PBEsol predicts that the MoNi₂Si₃ (112̄0) surface in R3m (5.6 Å thick film) has a computed band gap of 0.00 eV. r²SCAN gives Co₄IrRu₂ in Cm a net moment of 1.19 μB/atom. PBEsol predicts that a neutral yttrium vacancy (V_Y) in LaRu₂YZn in Imm2 (30 atoms/cell) has a density of states within about 0.4 eV of the Fermi level of 0.697 states/eV per atom. AK13 gives silver substituting for cadmium (Ag_Cd) in ordered Cd₀.₄Zn₀.₆O in Imm2 (sublattice concentration 1/6) a net spin moment of the cell of 1 μB and a largest spin moment on one atom of 0.284 μB. DSH predicts that AtCl3 in Cmc21 has a computed widest gap near the Fermi level of 3.111 eV and a computed gap between filled and empty levels of 3.111 eV. LDA gives tungsten substituting for zinc (W_Zn) in stannite Cu₂GeS₄Zn in I4̄2m (sublattice concentration 1/4) (remark: doubtful: the moment doesn't fit the electron count, so bands are partly filled on this k-mesh) a net spin moment of the cell of 0.812 μB and a largest spin moment on one atom of 0.435 μB. PBEsol+DMFT predicts that AlCo₂NiPt₂ in P4mm has a largest lasting moment of a d shell in the paramagnet of 1.390 μB, a largest instantaneous moment of a d shell of 1.824 μB and a mass enhancement of the quasiparticles of 2.496. HSE06 predicts that the AgHfZr (100) surface in P4/nmm (4.6 Å thick film) (remark: doubtful: it includes the strain energy of another functional's geometry) has a surface energy of 1.71 J/m2. PBEsol gives the CuGaIrPd (110) surface in F4̄3m (10.6 Å thick film) a work function of 5.04 eV. HSE06 gives iron substituting for beryllium (Fe_Be) in zinc-blende BeTe (sublattice concentration 1/16) (remark: doubtful) a computed widest gap near the Fermi level of 1.205 eV. In experiments on undoped BeTe (F-43m), the band gap is 2.8 eV. PBEsol predicts that Cd substituting for Ge in orthorhombic MgGeN2 in Pna21 (1 in 8) has a net spin moment of the cell of 1.999 μB and a largest spin moment on one atom of 0.300 μB. r2SCAN+SOC gives the (101) surface of NbPt3Al2 in P4/mmm (10.9 Å film) a work function of 4.50 eV. r²SCAN predicts that FeN2 in Pnnm (remark: doubtful: it relaxed to a cell whose proportions differ from the given one's by over 8%) has a longitudinal speed of sound in a polycrystal of 8.608 km/s, a transverse speed of sound in a polycrystal of 5.170 km/s and an elastic Debye temperature of 850.0 K. PBEsol predicts that Co₇Cu in Imm2 has a computed band gap of 0.00 eV. PET-OMat-S (machine-learned potential) gives In₃SrZn in Fmm2 a bulk modulus of 39 GPa. HSE06 gives bismuth substituting for tin (Bi_Sn) (site 2 of 3) in Sn₅Te₇ in P3̄m1 (sublattice concentration 1/15) a density of states within about 0.4 eV of the Fermi level of 0.427 states/eV per atom. rVV10 predicts that the AlRu₂Si (110) surface in P4/mmm (8.3 Å thick film) has a work function of 4.96 eV. PET-MAD-S 1.6 (machine-learned potential) predicts that Ta3IrRh2 in P4/mmm (remark: without LO-TO splitting) has a top optical phonon of 179 cm-1. LDA gives chlorine substituting for selenium (Cl_Se) (next to 1 Ti and 2 Zr) in ordered Zr₀.₅Ti₀.₅Se₂ in P2/m (sublattice concentration 1/16) (remark: doubtful: it includes the strain energy of another functional's geometry) a substitution energy of -1.19 eV. PBEsol gives WGe2 in P6222 an energy of formation of 0.04 eV/atom. PBEsol predicts that neutral antisite platinum on the zinc sublattice (Pt_Zn) (site 1 of 5) in PtSr₂Zn₇ in P4̄m2 (30 atoms/cell) has a density of states within about 0.4 eV of the Fermi level of 0.445 states/eV per atom. MS-B86bl gives As₂PtRb₄ in R3̄m a density of states within about 0.2 eV of the Fermi level of 1.017 states/eV per atom. PBEsol predicts that Ag₅Hf in P4/mmm has a volume of 17.3 Å³/atom. PBEsol predicts that LaMnAl3 in Pm-3m has a density of states within about 0.4 eV of the Fermi level of 0.376 states/eV per atom.